First-principles data

KAsO3 (P212121) by r2SCAN meta-GGA → maximum phonon wavenumber 987 cm-1, highest LO phonon frequency at Γ 987 cm-1, DOS-weighted average phonon frequency ωav 346 cm-1, ΘD from the first moment of the phonon DOS 664 K, max. phononic bandgap width 97 cm-1, ZPE 64.4 meV/atom
AgMgZnF6 (C2/c) by r2SCAN meta-GGA → maximum phonon wavenumber 532 cm-1, highest LO phonon frequency at Γ 532 cm-1, DOS-weighted average phonon frequency ωav 265 cm-1, ΘD from the first moment of the phonon DOS 509 K, max. phononic bandgap width 0 cm-1, ZPE 49.4 meV/atom
BaCuCrTe3 (P21/m) by r2SCAN+rVV10 (remark: may be too low, without LO-TO splitting) → maximum phonon wavenumber 228 cm-1
SrGd2O4 (Fd-3m) by r2SCAN meta-GGA → maximum phonon wavenumber 544 cm-1, DOS-weighted average phonon frequency ωav 268 cm-1, ΘD from the first moment of the phonon DOS 515 K, max. phononic bandgap width 62 cm-1, ZPE 49.9 meV/atom, specific heat cv at 298 K 0.319 kJ/(kg K)
La2Cu2O2TeS (P4mm) by r2SCAN meta-GGA → maximum phonon wavenumber 536 cm-1, highest LO phonon frequency at Γ 536 cm-1, DOS-weighted average phonon frequency ωav 188 cm-1, ΘD from the first moment of the phonon DOS 360 K, max. phononic bandgap width 21 cm-1, ZPE 34.9 meV/atom
RbCaAs (P4/nmm) by r2SCAN+rVV10 → maximum phonon wavenumber 260 cm-1, highest LO phonon frequency at Γ 234 cm-1, DOS-weighted average phonon frequency ωav 121 cm-1, ΘD from the first moment of the phonon DOS 231 K, max. phononic bandgap width 0 cm-1, ZPE 22.4 meV/atom
C16H24AgKN4O12 (I4/m) by r2SCAN+rVV10 → maximum phonon wavenumber 3587 cm-1, highest LO phonon frequency at Γ 3587 cm-1, DOS-weighted average phonon frequency ωav 1078 cm-1, ΘD from the first moment of the phonon DOS 2068 K, max. phononic bandgap width 1262 cm-1, ZPE 200.5 meV/atom
ZrRuTe (F-43m) by r2SCAN meta-GGA → maximum phonon wavenumber 267 cm-1, highest LO phonon frequency at Γ 267 cm-1, DOS-weighted average phonon frequency ωav 168 cm-1, ΘD from the first moment of the phonon DOS 322 K, max. phononic bandgap width 0 cm-1, ZPE 31.3 meV/atom
Sr2Ag2SbP (P-6m2) by r2SCAN+rVV10 (remark: may be too low, without LO-TO splitting) → maximum phonon wavenumber 243 cm-1
CaMgPt (Pnma) by r2SCAN meta-GGA → maximum phonon wavenumber 281 cm-1, DOS-weighted average phonon frequency ωav 158 cm-1, ΘD from the first moment of the phonon DOS 303 K, max. phononic bandgap width 33 cm-1, ZPE 29.3 meV/atom, specific heat cv at 298 K 0.272 kJ/(kg K)
Ba4TiP4 (P-43n) by r2SCAN+rVV10 → maximum phonon wavenumber 395 cm-1, highest LO phonon frequency at Γ 395 cm-1, DOS-weighted average phonon frequency ωav 155 cm-1, ΘD from the first moment of the phonon DOS 298 K, max. phononic bandgap width 124 cm-1, ZPE 28.9 meV/atom
Ruddlesden–Popper Ba3Zr2O7 by r2SCAN meta-GGA → maximum phonon wavenumber 782 cm-1, highest LO phonon frequency at Γ 678 cm-1, DOS-weighted average phonon frequency ωav 264 cm-1, ΘD from the first moment of the phonon DOS 506 K, max. phononic bandgap width 58 cm-1, ZPE 49.1 meV/atom